## YHfIr (Pnma)
r2SCAN results
real part of the relative permittivity at 633 nm: 4.4
optical dielectric constant (imaginary part, 633 nm): 17

## Pd4Pt4Te (I4/mmm)
r2SCAN results
tellurium 5p occupation number per atom: 3.6
Te 5p-band center vs. E$_{F}$ (occupied states): -5.93 eV

## Ni$_{7}$Sc$_{3}$Si$_{4}$ (#12)
r2SCAN results
real part of the relative permittivity at 633 nm: -1.6
optical dielectric constant (imaginary part, 633 nm): 22

## CaPa$_{2}$S$_{6}$ (#162)
r2SCAN+rVV10 shifted to the HSE06 gap results
photon energy hν at the 1 per micron onset of direct absorption: 2.94 eV
calculated offset of the absorption onset above the band gap: 0.18 eV
photon energy hν at the 10 per micron onset of direct absorption: 3.08 eV
direct contribution to the absorption coefficient at 589 nm: 0.00 per μm
photovoltaic efficiency limit of a 0.5 μm film from direct optical transitions: 5.2 %

## Y2Mg3In3 (Pmmm)
r2SCAN results
K$_{0}$: 55 GPa

## Sr$_{4}$Te$_{5}$Y (#87)
r2SCAN+rVV10 results
total DOS at the Fermi energy calculated with SOC: 0.30 per eV per atom

## Ca$_{4}$La$_{2}$O$_{2}$Sb$_{3}$ (#139)
r2SCAN+rVV10 results
mean atoms-in-molecules (AIM) basin volume for Ca: 13.8 Å^3
mean atoms-in-molecules (AIM) basin volume for La: 24.8 Å^3
mean atoms-in-molecules (AIM) basin volume for Sb: 48.5 Å^3
mean atoms-in-molecules (AIM) basin volume for O: 16.8 Å^3

## Al$_{6}$LaY$_{5}$ (#71)
r2SCAN results
shear modulus: 30.9 GPa
Young's modulus of elasticity: 79.7 GPa
ν: 0.29
theoretical density: 4.29 g/cm^3
incompressibility K: 63.3 GPa
Ranganathan–Ostoja-Starzewski anisotropy index: 6.3

## KMnCl3 (Pm-3m)
r2SCAN+U shifted to the HSE06 gap results
n$_{∞}$: 1.73
ε$_{inf}$: 2.98
n(589 nm): 1.75
V-number: 37
photon energy hν at the 1 per micron onset of direct absorption: 5.66 eV
calculated offset of the absorption onset above the band gap: 0.22 eV

## MgIr4Si6 (I-42m)
r2SCAN results
interband ε$_{2}$ at 0.5 eV: 14
interband ε$_{2}$ at 0.75 eV: 17
interband ε$_{2}$ at 1 eV: 16
interband ε$_{2}$ at 1.25 eV: 9.7
interband ε$_{2}$ at 1.5 eV: 8.5
interband ε$_{2}$ at 2 eV: 7.9

## Ca$_{2}$Cl$_{9}$CuRb$_{3}$ (#12)
r2SCAN+rVV10 results
ΔE$_{f}$: -2.2 eV per atom

## ordered Rb$_{1.5}$K$_{0.5}$MgH$_{4}$ (#164)
r2SCAN results
electron effective mass in the ab plane: 0.72 m_e
effective electron mass in the c direction: 0.54 m_e